{"compound": "tetragonal InMnGe (indium manganese germanide)", "space_group": "No. 129", "method": "PET-OMat-S (machine-learned potential)", "G_H [GPa]": 40.96, "polycrystalline Young's modulus (Hill) [GPa]": 99.40, "single-crystal elastic constant C11 [GPa]": 91.05, "single-crystal elastic constant C12 [GPa]": 41.64, "single-crystal elastic constant C13 [GPa]": 25.97, "single-crystal elastic constant C33 [GPa]": 158.9}
{"compound": "monoclinic C7H5AtO2", "space_group": "No. 4", "method": "PET-MAD-S 1.6+D3(BJ) (machine-learned potential)", "G_H [GPa]": 5.64, "polycrystalline Young's modulus (Hill) [GPa]": 14.41, "Poisson's ratio from the Hill-averaged bulk and shear moduli": 0.277}
{"compound": "monoclinic Ag2HgSnSe3Te", "space_group": "No. 8", "method": "MACE-MPA-0+D3(BJ) (machine-learned potential)", "G_H [GPa]": 8.49, "polycrystalline Young's modulus (Hill) [GPa]": 23.66, "Poisson's ratio from the Hill-averaged bulk and shear moduli": 0.393, "longitudinal sound velocity v_l (polycrystalline) [km/s]": 2.743, "shear sound speed (polycrystalline) [km/s]": 1.151, "Debye characteristic temperature from elastic data [K]": 125.9}
{"compound": "VFeCoRh", "space_group": "Pmmm", "method": "PET-OMat-S (machine-learned potential)", "G_H [GPa]": 96.51, "polycrystalline Young's modulus (Hill) [GPa]": 240.3, "Poisson's ratio from the Hill-averaged bulk and shear moduli": 0.245, "longitudinal sound velocity v_l (polycrystalline) [km/s]": 5.613, "shear sound speed (polycrystalline) [km/s]": 3.261, "Debye characteristic temperature from elastic data [K]": 466.9}
{"compound": "triclinic intermetallic Ir4Al5", "space_group": "No. 2", "method": "MACE-MPA-0 (machine-learned potential)", "G_H [GPa]": 60.86, "polycrystalline Young's modulus (Hill) [GPa]": 163.7, "Poisson's ratio from the Hill-averaged bulk and shear moduli": 0.345, "longitudinal sound velocity v_l (polycrystalline) [km/s]": 4.683, "shear sound speed (polycrystalline) [km/s]": 2.279, "Debye characteristic temperature from elastic data [K]": 314.6}
{"compound": "orthorhombic intermetallic VFeCoPt", "space_group": "No. 47", "method": "PET-OMat-S (machine-learned potential)", "G_H [GPa]": 118.2, "polycrystalline Young's modulus (Hill) [GPa]": 280.9, "Poisson's ratio from the Hill-averaged bulk and shear moduli": 0.189, "longitudinal sound velocity v_l (polycrystalline) [km/s]": 5.087, "shear sound speed (polycrystalline) [km/s]": 3.151, "Debye characteristic temperature from elastic data [K]": 444.7}
{"compound": "rhombohedral ordered NaBr0.5I0.5", "space_group": "No. 166", "method": "r2SCAN", "G_H [GPa]": 11.67, "polycrystalline Young's modulus (Hill) [GPa]": 29.17, "relative energy E_rel (reference: Imma structure) [meV atom⁻¹]": -5.88, "Poisson's ratio from the Hill-averaged bulk and shear moduli": 0.250, "longitudinal sound velocity v_l (polycrystalline) [km/s]": 3.164}
{"compound": "orthorhombic Ga4SnSb2Te", "space_group": "No. 42", "system": "Fmm2 atomic arrangement", "method": "PET-MAD-S 1.6 (machine-learned potential)", "G_H [GPa]": 25.66, "polycrystalline Young's modulus (Hill) [GPa]": 64.09, "highest Γ-point phonon frequency of the simulation cell [cm^-1]": 239.4, "energy relative to the I-42m ordering [meV atom⁻¹]": 9.910, "Poisson's ratio from the Hill-averaged bulk and shear moduli": 0.249, "longitudinal sound velocity v_l (polycrystalline) [km/s]": 3.770}
{"compound": "tetragonal intermetallic Pt3Ag5", "space_group": "No. 123", "method": "PBEsol", "G_H [GPa]": 49.74, "polycrystalline Young's modulus (Hill) [GPa]": 135.6, "relative energy E_rel (reference: R-3m structure) [meV atom⁻¹]": 24.01, "Poisson's ratio from the Hill-averaged bulk and shear moduli": 0.363, "longitudinal sound velocity v_l (polycrystalline) [km/s]": 3.967, "shear sound speed (polycrystalline) [km/s]": 1.841}
{"compound": "cubic ordered Cs0.75Rb0.25F", "space_group": "No. 229", "method": "PBEsol", "G_H [GPa]": 11.87, "polycrystalline Young's modulus (Hill) [GPa]": 31.72, "single-crystal elastic constant C11 [GPa]": 82.57, "single-crystal elastic constant C12 [GPa]": 7.04, "single-crystal elastic constant C44 [GPa]": 4.01}
{"compound": "rhombohedral PbSrPBr", "space_group": "No. 160", "system": "fixed BaSrPBr cell", "method": "PET-OMat-S (machine-learned potential)", "G_H [GPa]": 7.45, "polycrystalline Young's modulus (Hill) [GPa]": 17.45, "single-crystal elastic constant C11 [GPa]": 35.09, "single-crystal elastic constant C12 [GPa]": 6.95, "single-crystal elastic constant C13 [GPa]": 3.51, "single-crystal elastic constant C33 [GPa]": 6.54}
{"compound": "Br", "space_group": "Cmce", "method": "r2SCAN+D3(BJ)", "G_H [GPa]": 8.14, "polycrystalline Young's modulus (Hill) [GPa]": 20.18, "Poisson's ratio from the Hill-averaged bulk and shear moduli": 0.240}
{"compound": "tetragonal silicon", "space_group": "No. 139", "method": "PET-MAD-S 1.6 (machine-learned potential)", "G_H [GPa]": 23.70, "polycrystalline Young's modulus (Hill) [GPa]": 66.37, "single-crystal elastic constant C11 [GPa]": 166.0, "single-crystal elastic constant C12 [GPa]": 76.36, "single-crystal elastic constant C13 [GPa]": 77.43, "single-crystal elastic constant C33 [GPa]": 206.2, "expt.": "Si (Fd-3m): shear modulus = 64.1 GPa, Young's modulus = 179 GPa"}
{"compound": "orthorhombic MgCrMn2B4 (magnesium chromium manganese boride)", "space_group": "No. 47", "method": "SevenNet-l3i5 (machine-learned potential)", "G_H [GPa]": 105.8, "polycrystalline Young's modulus (Hill) [GPa]": 269.2, "Poisson's ratio from the Hill-averaged bulk and shear moduli": 0.272, "longitudinal sound velocity v_l (polycrystalline) [km/s]": 7.969, "shear sound speed (polycrystalline) [km/s]": 4.460, "Debye characteristic temperature from elastic data [K]": 711.9}
{"compound": "orthorhombic PbMgSeTe", "space_group": "No. 31", "method": "r2SCAN", "G_H [GPa]": 13.23, "polycrystalline Young's modulus (Hill) [GPa]": 33.98, "Poisson's ratio from the Hill-averaged bulk and shear moduli": 0.284, "longitudinal sound velocity v_l (polycrystalline) [km/s]": 2.745, "shear sound speed (polycrystalline) [km/s]": 1.507}
{"compound": "tetragonal MgLi2TiS4 (magnesium lithium titanium sulfide)", "space_group": "No. 121", "method": "MACE-MPA-0 (machine-learned potential)", "G_H [GPa]": 15.53, "polycrystalline Young's modulus (Hill) [GPa]": 40.76, "single-crystal elastic constant C11 [GPa]": 52.28, "single-crystal elastic constant C12 [GPa]": 33.96, "single-crystal elastic constant C13 [GPa]": 27.31, "single-crystal elastic constant C33 [GPa]": 45.85}
{"compound": "tetragonal intermetallic Ni3Fe", "space_group": "No. 139", "method": "CHGNet 0.3.0 (machine-learned potential)", "G_H [GPa]": 42.76, "polycrystalline Young's modulus (Hill) [GPa]": 115.0, "single-crystal elastic constant C11 [GPa]": 152.8, "single-crystal elastic constant C12 [GPa]": 103.9, "single-crystal elastic constant C13 [GPa]": 110.5, "single-crystal elastic constant C33 [GPa]": 161.3}
{"compound": "tetragonal intermetallic Ta2Cr3", "space_group": "No. 139", "method": "SevenNet-0 (machine-learned potential)", "G_H [GPa]": 21.42, "polycrystalline Young's modulus (Hill) [GPa]": 62.30, "single-crystal elastic constant C11 [GPa]": 329.9, "single-crystal elastic constant C12 [GPa]": 201.6, "single-crystal elastic constant C13 [GPa]": 194.9, "single-crystal elastic constant C33 [GPa]": 242.8}
{"compound": "WPd4", "space_group": "I4/m", "method": "SevenNet-l3i5 (machine-learned potential)", "G_H [GPa]": 54.92, "polycrystalline Young's modulus (Hill) [GPa]": 151.0, "single-crystal elastic constant C11 [GPa]": 273.5, "single-crystal elastic constant C12 [GPa]": 160.6, "single-crystal elastic constant C13 [GPa]": 176.1, "single-crystal elastic constant C33 [GPa]": 235.1}
{"compound": "Ni2MnSb", "space_group": "Pm-3m", "method": "PET-OMat-S (machine-learned potential)", "G_H [GPa]": 26.40, "polycrystalline Young's modulus (Hill) [GPa]": 73.82, "highest Γ-point phonon frequency of the simulation cell [cm^-1]": 242.5, "energy relative to the Fm-3m ordering [meV atom⁻¹]": 117.6, "Poisson's ratio from the Hill-averaged bulk and shear moduli": 0.398, "longitudinal sound velocity v_l (polycrystalline) [km/s]": 4.287}
{"compound": "tetragonal Zn2VSe4 (zinc vanadium selenide)", "space_group": "No. 82", "method": "MACE-MPA-0 (machine-learned potential)", "G_H [GPa]": 15.79, "polycrystalline Young's modulus (Hill) [GPa]": 40.21, "single-crystal elastic constant C11 [GPa]": 42.80, "single-crystal elastic constant C12 [GPa]": 21.43, "single-crystal elastic constant C13 [GPa]": 22.19, "single-crystal elastic constant C33 [GPa]": 49.48}
{"compound": "2H-silicon carbide", "space_group": "No. 186", "method": "GFN1-xTB (tight binding)", "G_H [GPa]": 132.9, "polycrystalline Young's modulus (Hill) [GPa]": 327.2, "single-crystal elastic constant C11 [GPa]": 396.5, "single-crystal elastic constant C12 [GPa]": 121.8, "single-crystal elastic constant C13 [GPa]": 80.01, "single-crystal elastic constant C33 [GPa]": 469.4, "expt.": "SiC (phase not stated): shear modulus = 170 GPa (polycrystal, 298 K); SiC (α, P63mc): Young's modulus = 414 GPa (ceramic)"}
{"compound": "tetragonal Al2GeSe", "space_group": "No. 122", "system": "at p = 4 GPa", "method": "PBEsol", "G_H [GPa]": 30.43, "polycrystalline Young's modulus (Hill) [GPa]": 80.67, "single-crystal elastic constant C11 [GPa]": 100.6, "single-crystal elastic constant C12 [GPa]": 67.03, "single-crystal elastic constant C13 [GPa]": 62.84}
{"compound": "Sr2AuSb", "space_group": "Fm-3m", "method": "r2SCAN", "G_H [GPa]": 24.23, "polycrystalline Young's modulus (Hill) [GPa]": 60.74, "single-crystal elastic constant C11 [GPa]": 88.42, "single-crystal elastic constant C12 [GPa]": 17.30, "single-crystal elastic constant C44 [GPa]": 18.67}
{"compound": "tetragonal intermetallic Ti2TaMo", "space_group": "No. 123", "method": "EAM (force field)", "G_H [GPa]": 65.93, "polycrystalline Young's modulus (Hill) [GPa]": 174.0, "single-crystal elastic constant C11 [GPa]": 207.8, "single-crystal elastic constant C12 [GPa]": 136.4, "single-crystal elastic constant C13 [GPa]": 135.8, "single-crystal elastic constant C33 [GPa]": 219.3}
{"compound": "Al3SiCP2N", "space_group": "Pm", "method": "MACE-MPA-0 (machine-learned potential)", "G_H [GPa]": 56.51, "polycrystalline Young's modulus (Hill) [GPa]": 146.4, "Poisson's ratio from the Hill-averaged bulk and shear moduli": 0.295, "theoretical Vickers hardness (H_v, empirical model) [GPa]": 8.533, "longitudinal sound velocity v_l (polycrystalline) [km/s]": 8.372, "shear sound speed (polycrystalline) [km/s]": 4.511}
{"compound": "orthorhombic intermetallic CoPtCuAl3", "space_group": "No. 65", "method": "PET-OMat-S (machine-learned potential)", "G_H [GPa]": 52.73, "polycrystalline Young's modulus (Hill) [GPa]": 141.9, "Poisson's ratio from the Hill-averaged bulk and shear moduli": 0.345, "longitudinal sound velocity v_l (polycrystalline) [km/s]": 5.171, "shear sound speed (polycrystalline) [km/s]": 2.515, "Debye characteristic temperature from elastic data [K]": 355.7}